Simulation summary

* PdSi (111) with a Cd (0001) overlayer: r²SCAN+rVV10 work of separation W_sep 1.61 J m-2, equilibrium contact angle 0 °, metal–substrate distance 1.81 angstrom
* Sb/Cd₂SeTe (110): r²SCAN with HSE06 band edges (remark: this method failed a lab check: a barrier's change between two contacts on one III–V crystal; this method failed a lab check: a barrier's change between two nitrides or other such compounds on Si or Ge) ΦBn 0.12 eV, ΦBp 0.98 eV